Fe6O7F5 [C2] by r2SCAN+U => effective mass of electrons at an angle of 2° to [101] 0.90 m_0, b-axis electron effective mass 1.4 m_0, effective mass of electrons at an angle of 10° to [101̄] 26 m_0
Dy₂O₂Te [I4/mmm] by r2SCAN meta-GGA => effective mass of conduction electrons within the a–b plane 1.2 m_0
SrCa₃Te₄ [Cmmm] by r2SCAN+rVV10 => b-axis electron effective mass 0.36 m_0, electron effective mass along [100] 0.38 m_0, effective electron mass in the c direction 0.38 m_0
Rb₂InTiI₆ [P1̄] by r2SCAN+U+rVV10 => effective mass mn* for electrons 5° away from the a axis 1.1 m_0, electron effective mass at 21° from the normal to the ac plane 15 m_0, electron effective mass at 2° from the normal to the ab plane 27 m_0
KCaP3O9 [Pnma] by r2SCAN meta-GGA => b-axis electron effective mass 0.56 m_0, effective electron mass in the c direction 0.58 m_0, electron effective mass along [100] 0.62 m_0
C₆H₁₃N₃O₂S [P1̄] by r2SCAN+rVV10 => effective mass of electrons at an angle of 19° to [101̄] 16 m_0, effective mass of electrons at an angle of 21° to [11̄1] 27 m_0
RbMnICl₂ [P2₁/m] by r2SCAN+U+rVV10 => b-axis electron effective mass 4.6 m_0, effective mass of electrons at an angle of 12° to [101̄] 17 m_0, effective mass of electrons at an angle of 4° to [101] 25 m_0
KScSeS [R3m] by r2SCAN meta-GGA => effective mass of conduction electrons within the a–b plane 0.65 m_0, effective electron mass in the c direction 1.2 m_0
C₁₆H₁₂N₂S₃ [P1̄] by r2SCAN+rVV10 => effective mass of electrons at an angle of 10° to [101] 6.1 m_0, electron effective mass at 14° from the normal to the ac plane 15 m_0
La₂BiO₅ [C2] by r2SCAN meta-GGA => effective mass of electrons at an angle of 7° to [101] 0.60 m_0, b-axis electron effective mass 1.8 m_0, effective mass of electrons at an angle of 8° to [101̄] 2.0 m_0
Mg(AsF₆)₂ [P1̄] by r2SCAN+rVV10 => electron effective mass at 7° from the normal to the ac plane 0.84 m_0, effective mass mn* for electrons 8° away from the a axis 0.97 m_0, electron effective mass along a direction 10° from [001] 1.0 m_0
Rb₄Y₃PuO₈ [R3̄m] by r2SCAN meta-GGA => effective mass of conduction electrons within the a–b plane 0.58 m_0, effective electron mass in the c direction 0.69 m_0
Ga₃Cl₇ [Pna2₁] by r2SCAN+rVV10 => effective electron mass in the c direction 2.1 m_0, b-axis electron effective mass 3.0 m_0, electron effective mass along [100] 3.3 m_0
TlNdMo₂O₈ [P4/nnc] by r2SCAN meta-GGA => effective mass of conduction electrons within the a–b plane 1.6 m_0, effective electron mass in the c direction 1.6 m_0
Bi₂Ge₂Te₅ [R3m] by r2SCAN+rVV10 => effective mass of conduction electrons within the a–b plane 0.26 m_0, effective electron mass in the c direction 0.37 m_0
KTl2MgF5 [Immm] by r2SCAN meta-GGA => electron effective mass along [100] 0.42 m_0, b-axis electron effective mass 0.63 m_0, effective electron mass in the c direction 3.7 m_0
Ag₂MoO₂F₄ [C2/m] by r2SCAN+rVV10 => b-axis electron effective mass 2.4 m_0, effective mass of electrons at an angle of 26° to [101̄] 20 m_0, effective mass of electrons at an angle of 13° to [101] 25 m_0
NpO2I [P21/m] by r2SCAN+rVV10 => electron effective mass along [100] 2.6 m_0, b-axis electron effective mass 5.2 m_0
Rb2NaNpS4 [P2/m] by r2SCAN+rVV10 => b-axis electron effective mass 3.8 m_0, electron effective mass along a direction 2° from [001] 21 m_0
PaBr₃Cl [Cmcm] by r2SCAN+rVV10 => electron effective mass along [100] 37 m_0, b-axis electron effective mass 39 m_0, effective electron mass in the c direction 45 m_0
Mg₂ZnTeO₆ [R3] by r2SCAN meta-GGA => effective mass of conduction electrons within the a–b plane 0.41 m_0, effective electron mass in the c direction 0.37 m_0
SrZr(AsO4)2 [C2/m] by r2SCAN meta-GGA => b-axis electron effective mass 0.58 m_0, electron effective mass along [100] 1.1 m_0, effective electron mass along c* 19 m_0
NiV₂O₆ [C2/m] by r2SCAN+U => b-axis electron effective mass 2.1 m_0, effective mass mn* for electrons 8° away from the a axis 11 m_0, electron effective mass at 8° from the normal to the ab plane 41 m_0
C₃H₄Cl₂CuN₂S [P2₁/c] by r2SCAN+rVV10 => electron effective mass along a direction 4° from [001] 28 m_0, b-axis electron effective mass 29 m_0